First-principles data

r2SCAN+D3(BJ) predicts that TiPtSSe₃ [#6] ((100) plane strained biaxially by +1.5%) has a longest Ti bond length in the first coordination shell of 2.684 angstrom and a perpendicular strain ε_⊥ along the (100) normal of -1.517 %.

HSE06 hybrid DFT gives Pb2ZrTiO6 [Cm] (-1.5% biaxial strain in the (010) plane) a longest Ti bond length in the first coordination shell of 1.926 angstrom and a perpendicular strain ε_⊥ along the (010) normal of 0.989 %.

r2SCAN meta-GGA gives MgZrTiO₅ [#36] (at 2 GPa) a longest Ti bond length in the first coordination shell of 2.173 angstrom and a change in cell volume of -1.218 %.

r2SCAN meta-GGA gives HfTi₂N₂ [#71] (at 5 GPa) a longest Ti bond length in the first coordination shell of 2.088 angstrom and a change in cell volume of -2.247 %.

r2SCAN meta-GGA predicts that α-TiPt (+1.5% [001] uniaxial strain) has a longest Ti bond length in the first coordination shell of 3.010 angstrom and an average transverse strain of -0.390 %.

r2SCAN meta-GGA gives C54 TiSi2 [Fddd] (-1.2% biaxial strain in the (001) plane) a longest Ti bond length in the first coordination shell of 2.746 angstrom and a perpendicular strain ε_⊥ along the (001) normal of 0.304 %.

r2SCAN meta-GGA gives Be₄ZrTi [#71] ((001) plane strained biaxially by -0.5%) a longest Ti bond length in the first coordination shell of 3.051 angstrom and a perpendicular strain ε_⊥ along the (001) normal of 0.233 %.

r2SCAN meta-GGA gives Sc₃Zr₂TiCo₆ [#65] ((001) plane strained biaxially by -1.2%) (remark: doubtful) a longest Ti bond length in the first coordination shell of 2.657 angstrom and a perpendicular strain ε_⊥ along the (001) normal of 0.743 %.

r2SCAN meta-GGA gives STO [#11] (-3% [001] uniaxial strain) a longest Ti bond length in the first coordination shell of 2.018 angstrom.

r2SCAN meta-GGA gives Ti2ZnGe3 [Amm2] (+1% biaxial strain in the (100) plane) a longest Ti bond length in the first coordination shell of 3.257 angstrom and a perpendicular strain ε_⊥ along the (100) normal of -0.691 %.

r2SCAN meta-GGA predicts that Ti₂Cr [#63] (-1.2% [010] uniaxial strain) has a longest Ti bond length in the first coordination shell of 3.079 angstrom and an average transverse strain of 0.384 %.

r2SCAN meta-GGA gives Ti2VSi3 [Amm2] (-0.8% biaxial strain in the (100) plane) a longest Ti bond length in the first coordination shell of 2.889 angstrom and a perpendicular strain ε_⊥ along the (100) normal of 0.815 %.

r2SCAN meta-GGA predicts that TiNiGe [Pnma] (-0.75% biaxial strain in the (001) plane) has a longest Ti bond length in the first coordination shell of 2.977 angstrom and a perpendicular strain ε_⊥ along the (001) normal of 0.567 %.

r2SCAN meta-GGA gives Ti₂MoAlN₂ [#44] (at 12 GPa) a longest Ti bond length in the first coordination shell of 2.054 angstrom and a change in cell volume of -5.566 %.

r2SCAN meta-GGA gives TiNb₅ [#65] a longest Ti bond length in the first coordination shell of 2.887 angstrom.

r2SCAN meta-GGA gives TiAu₅ [#65] (at 20 GPa) a longest Ti bond length in the first coordination shell of 2.819 angstrom and a change in cell volume of -9.558 %.

r2SCAN+D3(BJ) predicts that Ti₂HgCl₄ [#12] (at 1.5 GPa) has a longest Ti bond length in the first coordination shell of 2.757 angstrom and a change in cell volume of -6.958 %.

DFT (PBEsol) predicts that Ti₄ZnCoN₂ [#38] ((010) plane strained biaxially by -1.2%) has a longest Ti bond length in the first coordination shell of 2.082 angstrom and a perpendicular strain ε_⊥ along the (010) normal of 0.685 %.

r2SCAN meta-GGA predicts that FeB-type titanium monosilicide ((001) plane strained biaxially by -1%) has a longest Ti bond length in the first coordination shell of 2.746 angstrom and a perpendicular strain ε_⊥ along the (001) normal of 0.507 %.

DFT (PBEsol) predicts that Ti₅Te [#65] (at 12 GPa) has a longest Ti bond length in the first coordination shell of 3.048 angstrom and a change in cell volume of -8.491 %.

r2SCAN+D3(BJ) gives titanium tritelluride [#11] (at 8 GPa) a longest Ti bond length in the first coordination shell of 3.075 angstrom and a change in cell volume of -12.76 %.

r2SCAN meta-GGA predicts that β-Al2TiO5 [Cmcm] has a longest Ti bond length in the first coordination shell of 2.142 angstrom.

r2SCAN meta-GGA gives TiTa3Si2 [Fmm2] (+1.5% biaxial strain in the (001) plane) a longest Ti bond length in the first coordination shell of 3.341 angstrom and a perpendicular strain ε_⊥ along the (001) normal of -0.885 %.

r2SCAN meta-GGA gives Hf₂TiZr₆Ag₃ [#65] a longest Ti bond length in the first coordination shell of 3.129 angstrom.

r2SCAN meta-GGA gives HfTiGe4 [Amm2] (+1.2% biaxial strain in the (001) plane) a longest Ti bond length in the first coordination shell of 3.012 angstrom and a perpendicular strain ε_⊥ along the (001) normal of -0.986 %.

r2SCAN meta-GGA predicts that TiWCoCu [#47] (+2% [001] uniaxial strain) has a longest Ti bond length in the first coordination shell of 2.748 angstrom.